Calculated properties

crystal & symmetry & case & functional & remark & result \\
\hline
Zr$_{3}$TaS$_{8}$ & R$\bar{3}$m & free-standing 2D crystal, layer count 2 & r2SCAN+D3(BJ) & - & D(E) averaged from about 0.2 eV below to about 0.2 eV above E$_{F}$ 0.359 states/eV per atom \\
AgCu$_{4}$Zn$_{5}$ & P4/mmm & (1 1 0) slab, 8.1 Å slab & optB88-vdW & doubtful: it includes the strain energy of another functional's geometry & surface energy per unit area 1.50 J m⁻² \\
V2Ru & Cmcm & - & PBEsol & - & enthalpy of formation -0.31 eV atom⁻¹ \\
marcasite-type RuN$_{2}$ & - & (1 0 0) slab, 4.1 Å slab & HSEsol+SOC & - & work function 4.91 eV \\
NbIrCo & P63/mmc & (10-10) surface, 10.9 Å film & r²SCAN & - & work function 3.66 eV \\
Hf$_{4}$MnFe$_{3}$ & P4/mmm & (1 1 0) slab, 8.8 Å slab & r²SCAN & - & net spin moment 0.60 Bohr magnetons per atom \\
In4GaAs2Sb3 & Imm2 & (100) surface, 8.9 Å film & PBEsol & - & surface energy per unit area 0.44 J m⁻² \\
Ir5Pt & Cmmm & (010) surface, 11.6 Å film & r2SCAN+SOC & - & calculated band gap E$_{g}$ 0.00 eV \\
NbIr$_{2}$Cu & - & (100) slab, ~8 Å slab cut parallel to {110} of the tetragonal parent structure, with Zn occupying the outermost Cu sites & r²SCAN & - & work function 4.69 eV \\
Ga$_{2}$Al$_{5}$P$_{5}$As$_{2}$ & Cm & - & LAK & doubtful: it includes the strain energy of another functional's geometry & enthalpy of formation -0.66 eV atom⁻¹ \\
ilmenite-type ZnTiO$_{3}$ & R$\bar{3}$ & vanadium-on-zinc substitution, 7.14% V-doped & r²SCAN & - & net spin magnetic moment per cell 3 μB; max. atomic spin moment m$_{s}$ 2.109 μB \\
VTaO4 & P21/c & (010) surface, 7.0 Å film & PBEsol & - & D(E) averaged from about 0.2 eV below to about 0.2 eV above E$_{F}$ 0.551 states/eV per atom; spin polarization near the Fermi level 90.37 %; max. atomic spin moment m$_{s}$ 1.682 μB \\